Simulation summary

Compound, Space group, System, Functional, Remark, Result
vacancy-ordered double perovskite Cs2MoCl6, Fm-3m, "neutral Cl interstitial, 36-atom cell, from the pure elements", DFT (PBEsol), doubtful: it includes the strain energy of another functional's geometry, E_form 0.34 eV
ordered Zr0.8Ti0.2C, C2/m, "neutral Zr vacancy (V_{Zr}) (site 1 of 2), vs. pure elements, 30 atoms/cell", DFT (PBE), doubtful: it includes the strain energy of another functional's geometry, E_form 8.95 eV
double perovskite barium nickel tungstate, -, -, DFT (PBE), -, ΔH_f -2.35 eV atom⁻¹
SrSnMoO6, P312, "(11-20) surface, 5.3 Å film", DFT (PBEsol), -, surface energy 0.74 J m-2
Sc6Ga2BAl3N12, P31m, -, DFT (PBEsol), -, ΔH_f -1.32 eV atom⁻¹
ordered Sc0.5Ga0.25Al0.25N, P3m1, "neutral N self-interstitial (N_{i}), cell size N_atoms = 32", HSEsol, doubtful, calculated maximum gap around the Fermi energy 1.334 eV
YScIn2N4, R-3m, "Hf incorporated on the Sc sublattice (Hf_{Sc}), sublattice concentration 1/4", PET-OMat-S (machine-learned potential), -, substitution energy E_sub 0.23 eV
Li4Zn4AsP3, P-43m, "Ag substituting for Zn, 1 in 8", DFT (LDA), -, calculated maximum gap around the Fermi energy 0.821 eV; calculated HOMO-LUMO gap 0.000 eV